DFT results

With GGA-PBE, we obtain for HfZr3O8 (space group Pmm2) a longest distance from Zr to its first shell of neighbours of 2.081 Å.

With GGA-PBEsol, we obtain for HfZrTi2O8 (space group C222) (+1.2% uniaxial strain along [001]) a longest distance from Zr to its first shell of neighbours of 2.158 Å and a mean transverse strain of -0.497 %.

Calculations on Zr2Ti3N5 (space group C2/m) (-2.4% uniaxial strain along [001]) with GGA-PBE yield a longest distance from Zr to its first shell of neighbours of 2.281 Å and a mean transverse strain of 0.686 %.

With GGA-PBE, we obtain for ZrNb5 (space group P2/m) (+0.75% uniaxial strain parallel to [010]) a longest distance from Zr to its first shell of neighbours of 3.413 Å and a mean transverse strain of -0.328 %.

With r2SCAN meta-GGA, we obtain for HfZrTi2N4 (space group Cmmm) a longest distance from Zr to its first shell of neighbours of 2.238 Å.

Calculations on monoclinic ZrO2 (space group P21/c) (+2.4% uniaxial strain along [100]) with GGA-PBEsol yield a longest distance from Zr to its first shell of neighbours of 2.264 Å and a mean transverse strain of -0.603 %.

Calculations on ZrCl4 (space group P2/c) (at p = 1.5 GPa) with r2SCAN+D3(BJ) yield a longest distance from Zr to its first shell of neighbours of 2.655 Å and a change in volume of -7.947 %.

Calculations on HfZrRe2Si2 (space group Amm2) with GGA-PBE yield a longest distance from Zr to its first shell of neighbours of 3.009 Å.